DFT results

crystal  space group  system  method  remark  result
B2 CoFe  Pm-3m  As_Co center, 1 in 16  BEEF-vdW  doubtful: it includes the strain energy of another functional's geometry  substitution energy 0.93 eV
L12 NbRu3  Pm-3m  Zr_Nb center, 25% Zr  r2SCAN+D3(BJ)-ATM  -  average DOS within approximately ±0.4 eV of the Fermi level 1.057 states/eV per atom
TiV2Co9  P4/mmm  Vac_Co⁰ center (site 1 of 4), 48-atom cell, from the pure elements  SevenNet-0 (machine-learned potential)  -  ΔEf 1.30 eV
KCNS  Pbcm  -  HSE06@PBE  -  computed largest spacing between adjacent energy levels near the Fermi level 5.237 eV; computed energy gap between occupied and unoccupied states 5.237 eV
CuAuSn  I4/mmm  (100) surface, 8.2 Å film  PBEsol  doubtful: the k-mesh, or the interpolation on it, may be too coarse  work function φ 4.48 eV
CsLi2H6N3  Cmcm  Cd_Li center, 12.5% Cd  rSCAN  -  computed largest spacing between adjacent energy levels near the Fermi level 2.292 eV; computed energy gap between occupied and unoccupied states 0.000 eV
GdMn2Si2  I4/mmm  -  HSE06  -  average DOS within approximately ±0.2 eV of the Fermi level 0.315 states/eV per atom; spin polarization ratio near the Fermi energy -8.02 %; maximum local spin moment 7.115 Bohr magnetons
Rh3PtGa2  P2/m  neutral Ga-on-Pt antisite, 24-atom cell, from the pure elements  PBEsol  -  ΔEf -0.95 eV
Hf2VN3  P-3m1  (10-10) facet, 5.4 Å film  r2SCAN+SOC  doubtful: it includes the strain energy of another functional's geometry  surface energy 2.37 J/m2
ordered GaP0.375As0.625  R3m  V_As⁰ center (site 1 of 5), 48-atom cell, from the pure elements  MACE-MPA-0 (machine-learned potential)  -  ΔEf 2.57 eV
MoInO4  C2/c  -  r2SCAN  -  mean interatomic distance between indium and its 8 nearest neighbouring atoms 2.312 Å
cementite-type Cr3C  -  (0 0 1) facet, 4.5 Å film  r2SCAN  -  average DOS within approximately ±0.2 eV of the Fermi level 0.678 states/eV per atom
HfSn3S5Se3  Pm  free-standing 2D crystal, 1 layer  rVV10  -  electron affinity (EA) 5.96 eV
AlSiS3  P-31m  -  SevenNet-l3i5 (machine-learned potential)  -  E_form -0.77 eV per atom
Au2Ag3  R-3m  -  LDA  -  average DOS within approximately ±0.2 eV of the Fermi level 0.271 states/eV per atom; arithmetic mean of the Voigt and Reuss shear moduli 34.49 GPa; VRH-averaged elastic modulus E 96.45 GPa; elastic modulus C11 216.5 GPa; elastic modulus C12 137.3 GPa; elastic modulus C13 119.0 GPa
InAl4AsSb4  R3m  (11-20) facet, 8.7 Å film  HISS  -  electron affinity (EA) 3.92 eV
K2CaSnO4  P2/m  -  TASK  -  computed largest spacing between adjacent energy levels near the Fermi level 3.972 eV; computed energy gap between occupied and unoccupied states 3.972 eV
cubic BAs  F-43m  Au substituting for B, 1 in 27  r2SCAN  -  unit cell dimension a 4.826 Å; average bond length at the dopant site (4 nearest neighbors) 2.359 Å; change in average atomic volume 2.649 %
Ca2Pd  P31m  Ag_Pd center (site 2 of 2), 1 in 9  HSE06  -  average DOS within approximately ±0.4 eV of the Fermi level 0.438 states/eV per atom
HfZrCuSi4  Cmcm  -  MACE-MPA-0 (machine-learned potential)  without LO-TO splitting  highest optical phonon frequency at Γ 403 cm-1
Ir2Ni3Cu3Al8  P4mm  -  r2SCAN+SOC  -  average DOS within approximately ±0.4 eV of the Fermi level 0.327 states/eV per atom
Cs4Rb4ZnHgBi4  C2/m  -  PET-MAD-S 1.6 (machine-learned potential)  -  arithmetic mean of the Voigt and Reuss shear moduli 3.76 GPa; VRH-averaged elastic modulus E 9.91 GPa; Γ-point frequency of the computational cell's topmost phonon branch 259.2 cm-1; excess enthalpy over a mechanical mixture of R-3m Cs2Rb2HgBi2 and R-3m Cs2Rb2ZnBi2 0.589 meV per atom; Poisson's ratio (Hill) 0.319; polycrystalline longitudinal sound velocity 1.815 km s⁻¹
AuSn4Sb5  Fmmm  -  PET-OMat-S (machine-learned potential)  -  cell volume per atom 28.3 Å3/atom
WPt2Cu  P4/mmm  neutral Cu-on-Pt antisite, 32-atom cell  N12  -  average DOS within approximately ±0.4 eV of the Fermi level 0.485 states/eV per atom
V4GeSiN2  P-6m2  -  HSE06  -  computed Eg 0.00 eV
SnGeSe3  P-31m  free-standing 2D crystal, 2 layers  r2SCAN+rVV10  -  average DOS within approximately ±0.2 eV of the Fermi level 0.424 states/eV per atom
Zr2MoGe2  P4/mbm  -  HISS+SOC  -  computed Eg 0.00 eV
CaAuAs  P63mc  (11-20) surface, 4.4 Å film  PBEsol  -  surface energy 0.93 J/m2
La2PtPd2  Immm  (100) surface, 12.4 Å film  HSEsol  -  computed Eg 0.00 eV
CaPdAlGe  R3m  -  PET-MAD-S 1.6 (machine-learned potential)  -  cell volume per atom 20.8 Å3/atom
ZrTe2  C2/m  (0 1 0) facet, 3.9 Å film  HSE06  doubtful: this k-mesh is coarse for a metal  electron affinity (EA) 4.34 eV
SrAg2GaGe  I4mm  Zn_Ag center, 1 in 10  HSE06  -  average DOS within approximately ±0.4 eV of the Fermi level 0.315 states/eV per atom